Simulation summary

r²SCAN with HSE06 band edges predicts that Zr on La's site in LaCuTeS [P21/c] (remark: further charges may be stable) has an unpaired electron number in the q = +1 state of 0.00 and an unpaired electron number in the q = 0 state of 1.

r²SCAN+rVV10 with HSE06 band edges predicts that an Al_Sn center in 1T-tin diselenide [#164] has a (0/−1) charge transition level above the VBM of 0.38 eV and a (0/−1) charge transition level below the CBM of 0.92 eV.

r²SCAN gives the P_N–O_N center in gallium nitride (GaN) an association energy for O_N⁺¹ + P_N⁰ ⇌ (O_N–P_N)⁺¹ (positive if bound) of 0.06 eV.

r²SCAN with HSE06 band edges gives Mo on V's site in ScVO4 [Cmcm] (remark: further charges may be stable) a (+1/0) charge transition level above the VBM of 3.84 eV and a (+1/0) charge transition level below the CBM of 0.79 eV.

r²SCAN with HSE06 band edges gives a Vac_O center in Sr3O5C [#140] (16l site at (0.12, 0.62, 0.33), under the defect's most favorable growth conditions) (remark: further charges may be stable) a defect formation energy E^f for a mid-gap Fermi level of 2.26 eV.

HSE06 predicts that Zr on Si's site next to interstitial Cu in α-quartz SiO2 [P3221] (remark: the host may rearrange around Zr_Si–Cu_i(-1); shallow levels aren't counted) has a q_min (most negative stable charge) of -1 e.

r²SCAN with HSE06 band edges predicts that an Al_Ta center in aluminum tantalate (AlTaO4) [#12] has a (+2/+1) charge transition level above the VBM of 0.06 eV, a (+2/+1) charge transition level below the CBM of 5.68 eV, a (+1/−1) charge transition level above the VBM of 1.52 eV, a (+1/−1) charge transition level below the CBM of 4.22 eV, a (−1/−2) charge transition level above the VBM of 2.66 eV and a (−1/−2) charge transition level below the CBM of 3.08 eV.

HSE06 gives a NbScSr2O6(001) slab [#14] (outermost layer Sr2O2, subsurface 2 O, from the bulk band edges) an ionization potential (IP) of 5.00 eV.

r²SCAN+rVV10 predicts that a neutral As vacancy in Th3As4 [I-43d] (As-rich) has a ΔE_f of 3.19 eV.

r²SCAN predicts that a PtYGe(100) slab [#62] (outermost layer a half layer of Y, subsurface Ge) has a specific surface energy of 1.54 J/m².

r²SCAN on a learned potential's paths gives zinc diffusion via vacancies in Zn2Ta [#194] (path: the easiest) a migration energy barrier of 0.75 eV.

r²SCAN+rVV10 predicts that CsSbPo2 [P21/c] has a volume per atom of 43.3 Å³ per atom.